First-principles data

Q: What does BEEF-vdW give for Ga2InRh2La3 [Amm2]?
A: The DOS near EF (about ±0.2 eV) is 0.826 states/eV per atom.

Task: estimate the DFT (r2SCAN) result for Ir5Nb2Ta2 [Immm].
Answer: DOS near EF (about ±0.2 eV) 0.507 states/eV per atom, G_VRH 131.5 GPa, Young's modulus (Voigt–Reuss–Hill average) 341.8 GPa, Poisson's ratio (Voigt–Reuss–Hill average) 0.300, aggregate compressional wave velocity VP 5.113 km/s and S-wave velocity of the polycrystalline material 2.735 km/s

Task: estimate the M11-L result for Ta2AlC MAX phase [P63/mmc].
Answer: DOS near EF (about ±0.2 eV) 0.322 states/eV per atom

Task: estimate the WC result for MnCu3 [Pm-3m] (remark: not the ground state).
Answer: DOS near EF (about ±0.2 eV) 0.726 states/eV per atom, average electron speed at the Fermi level 3.210 10⁵ m/s, near-EF spin polarization -70.16 % and maximum spin magnetic moment on a single atom 3.476 μ_B

Q: What does DFT (LDA) give for Al3N2As [I-4m2] (+1.5% biaxial strain in the (001) plane, other dimensions held)?
A: The DOS near EF (about ±0.2 eV) is 0.067 states/eV per atom.

Task: estimate the SG4 result for Tl2AsBi [I-42d] (+2.4% biaxial strain in the (110) plane).
Answer: DOS near EF (about ±0.2 eV) 0.196 states/eV per atom

Task: estimate the DFT-PBEsol result for Pt4ScCa3 [P4/mmm] (remark: doubtful).
Answer: DOS near EF (about ±0.2 eV) 0.483 states/eV per atom

Task: estimate the r2SCAN+rVV10 result for Al6MnSi2 [P-62m].
Answer: DOS near EF (about ±0.2 eV) 0.282 states/eV per atom